Q: What does HSE03 give for a neutral silver vacancy (V_Ag) (site 2 of 7) in AuAg14Bi (space group Amm2, orthorhombic) (supercell size: 32 atoms)?
A: The average DOS within approximately ±0.4 eV of the Fermi level is 0.270 states/eV per atom.

Task: estimate the HSE12 result for zinc incorporated on the aluminum sublattice (Zn_Al) (4-fold site) in Sr2Pt4CuAl3 (space group P-4m2, tetragonal) (substituted fraction x = 1/12).
Answer: average DOS within approximately ±0.4 eV of the Fermi level 0.342 states/eV per atom

Task: estimate the r2SCAN result for Mg6Sc6Zr2Ti (space group Fmmm, orthorhombic).
Answer: average DOS within approximately ±0.4 eV of the Fermi level 0.827 states/eV per atom and energy of mixing ΔE_mix (reference states: Mg2Sc2Zr and Mg2Sc2Ti, both in space group I4/mmm) 2.953 meV/atom

Task: estimate the LDA result for neutral antisite zirconium on the aluminum sublattice (Zr_Al) in cubic zirconium trialuminide (supercell size: 32 atoms).
Answer: average DOS within approximately ±0.4 eV of the Fermi level 0.424 states/eV per atom

Q: What does r2SCAN give for a neutral tungsten vacancy (V_W) in Ta2WCN2 (space group P1, triclinic) (supercell size: 36 atoms)?
A: The average DOS within approximately ±0.4 eV of the Fermi level is 0.216 states/eV per atom.

Task: estimate the HSE06 result for HfZrIn2N4 (space group Imma, orthorhombic).
Answer: average DOS within approximately ±0.4 eV of the Fermi level 0.141 states/eV per atom

Q: What does PBEsol give for Nb3VN5 (space group Cm, monoclinic)?
A: The average DOS within approximately ±0.4 eV of the Fermi level is 0.358 states/eV per atom and the energy of mixing ΔE_mix (reference states: Nb4N5 and V4N5, both in space group I4/m) is 21.94 meV/atom.

Task: estimate the HISS result for Co3PtAl4 (space group P4/mmm, tetragonal).
Answer: average DOS within approximately ±0.4 eV of the Fermi level 0.220 states/eV per atom

Task: estimate the r2SCAN result for Ba2Tb2Co4O11 (space group Pmmm, orthorhombic).
Answer: average DOS within approximately ±0.4 eV of the Fermi level 0.573 states/eV per atom, DOS spin polarization near EF -61.46 % and maximum spin magnetic moment on a single atom 5.939 μB

Q: What does HSE06 give for neutral antisite titanium on the zirconium sublattice (Ti_Zr) in Zr2Ti3N5 (space group Immm, orthorhombic) (supercell size: 50 atoms)?
A: The average DOS within approximately ±0.4 eV of the Fermi level is 0.344 states/eV per atom.

Task: estimate the vdW-DF2 result for lanthanum incorporated on the yttrium sublattice (La_Y) (next to 2 Au and 4 Se) in Y5AuSe4 (space group I4/m, tetragonal) (substituted fraction x = 1/20).
Answer: average DOS within approximately ±0.4 eV of the Fermi level 0.565 states/eV per atom

Task: estimate the PBEsol result for Ta substituting for Nb (next to 2 Hf, 10 Nb and 2 Ti) in HfTiNb6 (space group Cmmm) (1 in 24).
Answer: average DOS within approximately ±0.4 eV of the Fermi level 1.490 states/eV per atom

Task: estimate the HISS result for a neutral Ti vacancy (site 3 of 3) in NbTi5O12 (space group C2/m) (36-atom cell).
Answer: average DOS within approximately ±0.4 eV of the Fermi level 0.240 states/eV per atom

Q: What does WC give for Mg2HgHf3Ti3Ag3 (space group Cmm2, orthorhombic)?
A: The average DOS within approximately ±0.4 eV of the Fermi level is 0.663 states/eV per atom.

Task: estimate the SOGGA result for MgZr3Co3Ru (space group Cm, monoclinic).
Answer: average DOS within approximately ±0.4 eV of the Fermi level 0.612 states/eV per atom, DOS spin polarization near EF 19.74 % and maximum spin magnetic moment on a single atom 0.668 μB

Q: What does OFR2 give for a neutral gold vacancy (V_Au) (8-fold site) in Sr4Au3Bi (space group I4/mmm, tetragonal) (supercell size: 32 atoms)?
A: The average DOS within approximately ±0.4 eV of the Fermi level is 0.526 states/eV per atom.

Task: estimate the r2SCAN-L result for gallium incorporated on the tin sublattice (Ga_Sn) in InSnSb (space group P3m1, trigonal) (16.7% Ga substitution).
Answer: average DOS within approximately ±0.4 eV of the Fermi level 0.377 states/eV per atom

Q: What does rVV10 give for Hf2TiSSe5 (space group Cm, monoclinic)?
A: The average DOS within approximately ±0.4 eV of the Fermi level is 0.220 states/eV per atom.

Q: What does r2SCAN give for phosphorus incorporated on the carbon sublattice (P_C) in La5Pb3C (space group P63/mcm, hexagonal) (substituted fraction x = 1/4)?
A: The average DOS within approximately ±0.4 eV of the Fermi level is 0.698 states/eV per atom.

Q: What does revTPSS give for GST124 (space group R-3m, rhombohedral)?
A: The average DOS within approximately ±0.4 eV of the Fermi level is 0.459 states/eV per atom.

Task: estimate the r2SCAN result for Pd substituting for Au in ZrAu (space group P4/nmm) (1 in 16).
Answer: average DOS within approximately ±0.4 eV of the Fermi level 0.514 states/eV per atom

Task: estimate the TASK result for tellurium incorporated on the sulfur sublattice (Te_S) in TaSn3SSe7 (space group P3m1, trigonal) (substituted fraction x = 1/4).
Answer: average DOS within approximately ±0.4 eV of the Fermi level 0.182 states/eV per atom

Q: What does HSE06 give for a neutral gallium vacancy (V_Ga) in MgCo6GaC2 (space group Fm-3m, cubic) (supercell size: 40 atoms)?
A: The average DOS within approximately ±0.4 eV of the Fermi level is 0.275 states/eV per atom, the DOS spin polarization near EF is -1.70 %, the total magnetization of the cell is 33.07 μB and the maximum spin magnetic moment on a single atom is 1.673 μB.

Q: What does PBEsol give for a neutral boron vacancy (V_B) in BaLaPt8B2 (space group P6/mmm, hexagonal) (supercell size: 36 atoms)?
A: The average DOS within approximately ±0.4 eV of the Fermi level is 0.527 states/eV per atom.